When the dissociation of gas-phase YCl$_{3}$(NH$_{3}$)⁺ into YCl$_{2}$(NH$_{3}$)⁺ and Cl is calculated with ωB97M-V//ωB97X-D3(BJ) (remark: not checked against measurements), the 0 K dissociation energy is 1.23 eV. We ran ωB97M-V//ωB97X-D3(BJ) on loss of Cl⁺ from gas-phase GeCl$_{3}$Br⁺ leaving neutral GeCl$_{2}$Br (remark: not checked against measurements) and found that its 0 K dissociation energy is 5.89 eV. When the gas-phase dissociation SiH3(NHMe)⁺ → SiH3 + NHMe⁺ (rearranged) is calculated with ωB97M-V//ωB97X-D3(BJ) (remark: not checked against measurements), the 0 K dissociation energy is 1.42 eV. When the gas-phase dissociation c-C4H2F6⁻ (much stretched) → C4HF6 (SMILES FC1(F)[CH]C(F)(F)C1(F)F) + H⁻ (parent molecule: 1,1,2,2,3,3-hexafluorocyclobutane) is calculated with ωB97M-V//ωB97X-D3(BJ) (remark: not checked against measurements; the ion is at best metastable), the 0 K dissociation energy is 3.36 eV. We ran ωB97M-V//ωB97X-D3(BJ) on loss of Cl⁻ from gaseous TiHCl$_{3}$⁻ to give TiHCl$_{2}$ (remark: not checked against measurements; unsure, as CCSD(T) disagrees) and found that its 0 K dissociation energy is 3.11 eV. We ran ωB97M-V//ωB97X-D3(BJ) on the gas-phase dissociation InCl2(NH2)⁻ → InCl(NH2)⁻ + Cl (remark: not checked against measurements) and found that its 0 K dissociation energy is 3.07 eV. When the gas-phase dissociation Pd(OH)⁺ → Pd⁺ + OH is calculated with ωB97M-V//ωB97X-D3(BJ) (remark: not checked against measurements), the 0 K dissociation energy is 1.51 eV. When loss of I⁻ from gaseous TeI$_{4}$⁻ to give TeI$_{3}$ is calculated with ωB97M-V//ωB97X-D3(BJ) (remark: not checked against measurements), the 0 K dissociation energy is 1.66 eV. When anion dissociation (BF$_{2}$I⁻ → BFI⁻ + F, gas phase) is calculated with ωB97M-V//ωB97X-D3(BJ) (remark: not checked against measurements), the 0 K dissociation energy is 5.29 eV. We ran ωB97M-V//ωB97X-D3(BJ) on the gas-phase dissociation ZnMe(dmp)⁺ → Zn(dmp)⁺ + CH3 (dmp: 3-dimethylaminopropyl) (remark: not checked against measurements) and found that its 0 K dissociation energy is 1.63 eV. When the gas-phase dissociation tBu-dad⁺ → (CH3)3CNCHCHNC(CH2)(CH3)2 + H⁺ (parent molecule: 1,4-di-tert-butyl-1,4-diazabutadiene) is calculated with ωB97M-V//ωB97X-D3(BJ) (remark: not checked against measurements; the ion is at best metastable), the 0 K dissociation energy is 9.45 eV. When loss of Br⁺ from gas-phase RuClBr⁺ leaving neutral RuCl is calculated with ωB97M-V//ωB97X-D3(BJ) (remark: not checked against measurements; includes a large, rough spin-orbit shift), the 0 K dissociation energy is 5.29 eV. When CHClBr$_{2}$⁻(g, loosely bound complex) → CHClBr⁻(g) + Br(g) is calculated with ωB97M-V//ωB97X-D3(BJ) (remark: not checked against measurements), the 0 K dissociation energy is 2.18 eV. When the gas-phase dissociation NiF2⁻ → NiF⁻ + F is calculated with ωB97M-V//ωB97X-D3(BJ) (remark: not checked against measurements; a ground state's spin is unsure; an electronic state is unsure), the 0 K dissociation energy is 5.81 eV. We ran ωB97M-V//ωB97X-D3(BJ) on loss of F⁺ from gas-phase SiFBr⁺ leaving neutral SiBr (remark: not checked against measurements) and found that its 0 K dissociation energy is 13.88 eV. When the gas-phase dissociation MoMe(CO)⁺ → MoMe⁺ + CO is calculated with ωB97M-V//ωB97X-D3(BJ) (remark: not checked against measurements), the 0 K dissociation energy is 1.28 eV.